DFT results

Tl<sub>3</sub>InCr<sub>2</sub>Se<sub>6</sub> [C2/m, no. 12] was studied in r²SCAN+rVV10, where its states at Fermi level with spin-orbit coupling equals 0.06 per eV per atom. Within r²SCAN, Mg<sub>2</sub>RhSn [P6<sub>3</sub>/mmc, no. 194] is found to have a states at Fermi level with spin-orbit coupling of 0.33 per eV per atom. La<sub>4</sub>RhAsTe<sub>2</sub> [P2/m, no. 10] was studied in r²SCAN+rVV10, where its states at Fermi level with spin-orbit coupling equals 0.71 per eV per atom. Within r²SCAN, SrSc2Pt3 [P4/mmm] is found to have a states at Fermi level with spin-orbit coupling of 0.56 per eV per atom. Within r²SCAN, Rh2SnAs [Pmn21] is found to have a states at Fermi level with spin-orbit coupling of 0.19 per eV per atom. Ba3Fe2Sn7 [Cmmm] was studied in r²SCAN, where its states at Fermi level with spin-orbit coupling equals 0.53 per eV per atom. Sc2SbAs [P63/mmc] was studied in r²SCAN, where its states at Fermi level with spin-orbit coupling equals 0.18 per eV per atom. Within r²SCAN, GdPdSn [Pnma] is found to have a states at Fermi level with spin-orbit coupling of 0.50 per eV per atom.